Computed values

1. 2H-AlN, iridium replacing aluminum, charge 0, spin 1, about C3v symmetry, nucleus: Ir with 4 N at 2.06 to 2.07 Å, part of the defect and with the most spin: PBEsol on HSE06 geometries (remark: transition-metal guests' couplings missed their lab check; the orbital term is left out, and may be large; the isotropic part lacks core polarization) anisotropic ¹⁹³Ir hyperfine constant b (A∥ = a + 2b) -19.9 MHz
2. monoclinic ZrO2 (P2_1/c, no. 14), iridium replacing zirconium, charge 0, spin 1/2, about C1 symmetry, nucleus: Ir with 6 O at 1.94 to 2.12 Å, part of the defect and with the most spin: r2SCAN on HSE06 geometries (remark: transition-metal guests' couplings missed their lab check; the orbital term is left out, and may be large; the isotropic part lacks core polarization; in a test radical the isotropic part was over 25% off the all-electron value) anisotropic ¹⁹³Ir hyperfine constant b (A∥ = a + 2b) -18.1 MHz